Calculated properties

When SnAuNa (Pnma) is calculated with the bands' velocities (r2SCAN, with PBEsol's spin-orbit correction), the r2SCAN plasma frequency is 3.82 eV.
We ran r2SCAN meta-GGA on Pd3Te4 (C2/m) and found that its r2SCAN plasma frequency is 4.08 eV, its line resistivity at 8 nm linewidth and 300 K (square cross-section, r2SCAN) is 45.8 uOhm cm, its r2SCAN electron-phonon resistivity at 77 K in the Ziman approximation is 7.64 uOhm cm, its Drude transport lifetime τtr at room temperature is 8.04 fs, its r2SCAN relative temperature coefficient of the electron-phonon resistivity, d(ln ρ)/dT, at room temperature is 0.344 % per K and its resistivity anisotropy ρ_max/ρ_min (r2SCAN) is 1.48.
We ran r2SCAN meta-GGA on Hf2CBi (P63/mmc) and found that its r2SCAN plasma frequency is 5.71 eV, its line resistivity at 8 nm linewidth and 300 K (square cross-section, r2SCAN) is 23.4 uOhm cm, its Ziman resistivity ρe-ph at T = 77 K is 3.56 uOhm cm, its electron transport lifetime τtr at room temperature (Drude model, r2SCAN) is 8.1 fs, its r2SCAN relative temperature coefficient of the electron-phonon resistivity, d(ln ρ)/dT, at room temperature is 0.363 % per K and its resistivity anisotropy ρ_max/ρ_min (r2SCAN) is 2.96.
When Sc4SiTe3 (P2/c) is calculated with r2SCAN meta-GGA, the r2SCAN plasma frequency is 2.79 eV, the line resistivity at 8 nm linewidth and 300 K (square cross-section, r2SCAN) is 49.1 uOhm cm, the Ziman resistivity ρe-ph at T = 77 K is 5.28 uOhm cm, the electron transport lifetime τtr at room temperature (Drude model, r2SCAN) is 17.7 fs, the r2SCAN relative temperature coefficient of the electron-phonon resistivity, d(ln ρ)/dT, at room temperature is 0.369 % per K and the resistivity anisotropy ρ_max/ρ_min (r2SCAN) is 2.33.
We ran the bands' velocities (r2SCAN, with PBEsol's spin-orbit correction) on HgReTi2 (Fm-3m) (spin-orbit: if heavy) and found that its r2SCAN plasma frequency is 3.25 eV.
We ran the bands' velocities (r2SCAN, with PBEsol's spin-orbit correction) on hP12-WB2 (P63/mmc) and found that its r2SCAN plasma frequency is 5.53 eV.
When Mo2Ta2C3 (C2/m) is calculated with r2SCAN meta-GGA, the r2SCAN plasma frequency is 4.02 eV, the line resistivity at 8 nm linewidth and 300 K (square cross-section, r2SCAN) is 57.1 uOhm cm, the r2SCAN electron-phonon resistivity at 77 K in the Ziman approximation is 6.58 uOhm cm, the electron transport lifetime τtr at room temperature (Drude model, r2SCAN) is 6.4 fs, the r2SCAN relative temperature coefficient of the electron-phonon resistivity, d(ln ρ)/dT, at room temperature is 0.398 % per K and the resistivity anisotropy ρ_max/ρ_min (r2SCAN) is 1.37.
When IrNaP (P4/nmm) is calculated with the bands' velocities (r2SCAN, with PBEsol's spin-orbit correction), the r2SCAN plasma frequency is 3.54 eV.
When Hf4AlC2 (Cmcm) is calculated with r2SCAN meta-GGA, the r2SCAN plasma frequency is 3.61 eV, the line resistivity at 8 nm linewidth and 300 K (square cross-section, r2SCAN) is 27.9 uOhm cm, the r2SCAN electron-phonon resistivity at 77 K in the Ziman approximation is 4.55 uOhm cm, the electron transport lifetime τtr at room temperature (Drude model, r2SCAN) is 11.5 fs, the phonon-limited temperature coefficient of resistivity α (300 K) is 0.407 % per K and the resistivity anisotropy ρ_max/ρ_min (r2SCAN) is 2.35.
When Al9Co3Nd2 (Cmcm) is calculated with r2SCAN meta-GGA, the r2SCAN plasma frequency is 2.63 eV, the line resistivity at 8 nm linewidth and 300 K (square cross-section, r2SCAN) is 56.7 uOhm cm, the Ziman resistivity ρe-ph at T = 77 K is 6.27 uOhm cm, the electron transport lifetime τtr at room temperature (Drude model, r2SCAN) is 13.8 fs, the r2SCAN relative temperature coefficient of the electron-phonon resistivity, d(ln ρ)/dT, at room temperature is 0.384 % per K and the resistivity anisotropy ρ_max/ρ_min (r2SCAN) is 2.67.
We ran the bands' velocities (r2SCAN, with PBEsol's spin-orbit correction) on CrTa2B2 (P4/mbm) and found that its r2SCAN plasma frequency is 2.25 eV.
We ran the bands' velocities (r2SCAN, with PBEsol's spin-orbit correction) on Zr8Sn (I4/mmm) and found that its r2SCAN plasma frequency is 3.08 eV.